Simulation summary

Within r2SCAN+DMFT at 600 K, paramagnetic, MoAl3O6 [No. 146] (double counting: following, bands: r2scan, kelvin: 600) is found to have a largest long-lived local moment of the paramagnet along a single axis from dynamical mean-field theory of 2.80 μB and a largest equal-time local moment ⟨m_z²⟩^(1/2) from dynamical mean-field theory (DMFT) of 2.97 μB. Cu8GeSi3O16 [No. 21] (double counting: following, bands: r2scan, kelvin: 600) was studied in r2SCAN+DMFT at 600 K, paramagnetic, where its largest long-lived local moment of the paramagnet along a single axis from dynamical mean-field theory equals 0.86 μB. V3Ga2S6 [No. 164] (double counting: following, kelvin: 600) was studied in r2SCAN+DMFT at 600 K, paramagnetic, where its largest long-lived local moment of the paramagnet along a single axis from dynamical mean-field theory equals 2.84 μB. Within r2SCAN+DMFT at 600 K, paramagnetic, Cu3GeSi2O9 [No. 11] is found to have a largest long-lived local moment of the paramagnet along a single axis from dynamical mean-field theory of 0.88 μB. KSr5Ti4V2N12 [P4mm] (double counting: fixed, bands: r2scan, kelvin: 600) was studied in r2SCAN+DMFT at 600 K with a fixed double counting, paramagnetic, where its largest long-lived local moment of the paramagnet along a single axis from dynamical mean-field theory equals 0.46 μB and its largest equal-time local moment ⟨m_z²⟩^(1/2) from dynamical mean-field theory (DMFT) equals 1.65 μB. Within r2SCAN+DMFT at 600 K, paramagnetic, Zn3Mn4Ba3As4Te4 [No. 119] (double counting: following, kelvin: 600) is found to have a largest long-lived local moment of the paramagnet along a single axis from dynamical mean-field theory of 4.54 μB and a largest equal-time local moment ⟨m_z²⟩^(1/2) from dynamical mean-field theory (DMFT) of 4.59 μB. Within r2SCAN+DMFT at 600 K with a fixed double counting, paramagnetic, Fe3Ge [No. 139] (double counting: fixed, kelvin: 600) is found to have a largest long-lived local moment of the paramagnet along a single axis from dynamical mean-field theory of 1.99 μB and a largest equal-time local moment ⟨m_z²⟩^(1/2) from dynamical mean-field theory (DMFT) of 2.41 μB. Mo2O2BrCl5 [P21] (double counting: following, bands: pbesol, kelvin: 600) was studied in PBEsol+DMFT at 600 K, paramagnetic, where its largest long-lived local moment of the paramagnet along a single axis from dynamical mean-field theory equals 0.88 μB and its largest equal-time local moment ⟨m_z²⟩^(1/2) from dynamical mean-field theory (DMFT) equals 1.73 μB. CuAl2O4 [Imma] (double counting: following, bands: pbesol, kelvin: 600) was studied in PBEsol+DMFT at 600 K with no U on the anions, paramagnetic, where its largest long-lived local moment of the paramagnet along a single axis from dynamical mean-field theory equals 0.83 μB and its largest equal-time local moment ⟨m_z²⟩^(1/2) from dynamical mean-field theory (DMFT) equals 0.92 μB. AlVO3 [R-3] (double counting: following, bands: r2scan, kelvin: 600) was studied in r2SCAN+DMFT at 600 K, paramagnetic, where its largest long-lived local moment of the paramagnet along a single axis from dynamical mean-field theory equals 1.93 μB and its largest equal-time local moment ⟨m_z²⟩^(1/2) from dynamical mean-field theory (DMFT) equals 2.14 μB. TiCuLa2O6 [No. 14] (double counting: following, kelvin: 600) was studied in r2SCAN+DMFT at 600 K, paramagnetic, where its largest long-lived local moment of the paramagnet along a single axis from dynamical mean-field theory equals 0.82 μB. Within PBEsol+DMFT at 600 K, paramagnetic, Ca2Nd2Cu3O8 [I4/mmm] (double counting: following, kelvin: 600) (remark: 4f moments left out) is found to have a largest long-lived local moment of the paramagnet along a single axis from dynamical mean-field theory of 0.50 μB and a largest equal-time local moment ⟨m_z²⟩^(1/2) from dynamical mean-field theory (DMFT) of 0.92 μB. LiMgSc5V2N8 [P3m1] (double counting: fixed, bands: r2scan, kelvin: 600) was studied in r2SCAN+DMFT at 600 K with a fixed double counting, paramagnetic, where its largest long-lived local moment of the paramagnet along a single axis from dynamical mean-field theory equals 0.64 μB and its largest equal-time local moment ⟨m_z²⟩^(1/2) from dynamical mean-field theory (DMFT) equals 1.86 μB. CuO2 [No. 61] (double counting: following, bands: pbesol, kelvin: 600) was studied in PBEsol+DMFT at 600 K, paramagnetic, where its largest long-lived local moment of the paramagnet along a single axis from dynamical mean-field theory equals 0.88 μB and its largest equal-time local moment ⟨m_z²⟩^(1/2) from dynamical mean-field theory (DMFT) equals 0.95 μB. Within r2SCAN+DMFT at 600 K with a fixed double counting, paramagnetic, FeTe2 [No. 62] (double counting: fixed, bands: r2scan, kelvin: 600) is found to have a largest long-lived local moment of the paramagnet along a single axis from dynamical mean-field theory of 0.00 μB and a largest equal-time local moment ⟨m_z²⟩^(1/2) from dynamical mean-field theory (DMFT) of 1.42 μB. Within r2SCAN+DMFT at 600 K, paramagnetic, VZnS3 [No. 20] (double counting: following, bands: r2scan, kelvin: 600) is found to have a largest long-lived local moment of the paramagnet along a single axis from dynamical mean-field theory of 1.18 μB.